DFT results

compound & symmetry & system & method & remark & result & expt. \\
\hline
Ga1 S1 & P6$_3$/mmc, #194 & starting from the NiAs-type structure & PBE+D3(BJ) & - & mass density 4.736 g cm⁻³; mean nearest-neighbour (NN) spacing 2.619 Å; a-axis length 3.574 Å; unit-cell parameter c 6.454 Å; smallest separation between any gallium atom and another atom 2.619 Å & Ga1 S1 (hexagonal, P63/mmc): density 3.8 g/cm³ (298 K) \\
La1 Na1 O6 Ti2 & Fm-3m, #225 & - & SevenNet-0 (machine-learned potential) & without LO-TO splitting & highest optical phonon frequency at Γ 828 cm⁻¹ & - \\